First-principles data

TiHfS4 (Cmmm) by PW91 (remark: doubtful: it includes the strain energy of another functional's geometry) -> formation energy per atom -1.41 eV/atom
molybdenum ditelluride, two-dimensional crystal by PET-OMAD-S (machine-learned potential) (remark: doubtful: it includes the strain energy of another functional's geometry) -> formation energy per atom -0.22 eV/atom
LaYRh2As2 (No. 44), 1 + 1 superlattice by LDA (remark: doubtful: it includes the strain energy of another functional's geometry) -> formation energy per atom -1.10 eV/atom
CsTaSe3 (No. 186) by rSCAN (remark: doubtful: it includes the strain energy of another functional's geometry) -> formation energy per atom -1.16 eV/atom
MgVAsP (No. 164), 4 + 4 superlattice by PET-OMat-S (machine-learned potential) -> formation energy per atom -0.42 eV/atom
TmFe2Si2 (No. 139) by PBE -> formation energy per atom -0.58 eV/atom
ordered Mg0.25Cd0.25Zn0.5Te (No. 156), 1 + 1 superlattice by PBE+D3(BJ) (remark: doubtful: it includes the strain energy of another functional's geometry) -> formation energy per atom -0.45 eV/atom
ordered FeSe0.5Te0.5 (No. 187) by PBE -> formation energy per atom 0.01 eV/atom
Zr2TaNbN4 (Cm), 1 + 1 superlattice by TPSS (remark: doubtful: it includes the strain energy of another functional's geometry) -> formation energy per atom -1.45 eV/atom
rock-salt silver(I) chloride (No. 225) by PBEsol -> formation energy per atom -0.42 eV/atom [experiment: formation enthalpy = -127 kJ/mol (298 K)]
Pt2NiPdGe2Si2 (No. 6), 1 + 1 superlattice by PBEsol -> formation energy per atom -0.56 eV/atom
TaMoN2 (P-6m2) by rSCAN (remark: doubtful: it includes the strain energy of another functional's geometry) -> formation energy per atom -0.87 eV/atom
K2PtSeS (No. 47), 1 + 1 superlattice by PET-MAD-S 1.6 (machine-learned potential) -> formation energy per atom -1.11 eV/atom
CaPbSn2F4I4 (No. 99), 1 + 1 superlattice by SCAN (remark: doubtful: it includes the strain energy of another functional's geometry) -> formation energy per atom -1.91 eV/atom
MnCuCdAl (P4mm) by LDA (remark: doubtful: it includes the strain energy of another functional's geometry) -> formation energy per atom 0.02 eV/atom
HfSn3Se4S4 (No. 8), 2 + 2 superlattice by r2SCAN+rVV10 (remark: doubtful: it includes the strain energy of another functional's geometry) -> formation energy per atom -0.78 eV/atom
Ti2MoWCN (No. 25), 2 + 2 superlattice by PET-OMAD-S (machine-learned potential) -> formation energy per atom -0.71 eV/atom
HfVO4 (No. 65), 1 + 1 superlattice by PBEsol -> formation energy per atom -2.95 eV/atom
ordered NiGe0.25Si0.75 (No. 6) by MACE-MPA-0 (machine-learned potential) -> formation energy per atom -0.46 eV/atom
AlInGaP2As (No. 25), 1 + 1 superlattice by PBE+D2 (remark: doubtful: it includes the strain energy of another functional's geometry) -> formation energy per atom -0.30 eV/atom
Al3PSb2 (No. 44) by PBEsol -> formation energy per atom -0.24 eV/atom
FeCoPt3PdNi2 (No. 25), 2 + 2 superlattice by SevenNet-0 (machine-learned potential) -> formation energy per atom -0.04 eV/atom
beta-W-type Nb3In by rSCAN (remark: doubtful: it includes the strain energy of another functional's geometry) -> formation energy per atom -0.05 eV/atom
NbWRe2P4 (Pmm2), 2 + 2 superlattice by revPBE (remark: doubtful: it includes the strain energy of another functional's geometry) -> formation energy per atom -0.39 eV/atom